DFT results

When the reaction O-H* + AlMe2(OiPr) → O-AlMe2* + iPrOH (AlMe2(OiPr) = isopropoxodimethylaluminium) at a full inhibitor layer of bis(dimethylamino)dimethylsilane (bound by SiMe2(NMe2)2 + H* → SiC4H12N* + C2H7N; 2.1 per nm²) on OH-terminated amorphous SiO$_{2}$ (4.1 OH nm⁻²) (surface cell area 1.45 nm², p = 10 Pa) is calculated with transition-state theory on HSE06-D3(BJ)//r2SCAN+rVV10 (remark: not checked against measurements; from a constrained structure, not a true saddle; one patch of a glass that a learned potential made; the slab has a lower form; the top may be a constrained point on the way into the layer; with estimated vibrations), the Arrhenius activation energy at 250 °C, relative to the adsorbed state is 0.67 eV, the base-10 logarithm of the unimolecular rate constant from the adsorbed state in s⁻¹ at 250 °C is 6.6, the log10 k$_{r}$ (reverse reaction, k$_{r}$ in s⁻¹) at 250 °C is 6.5 and the log10 γ (γ = reaction probability per collision) at 250 °C is -1.8.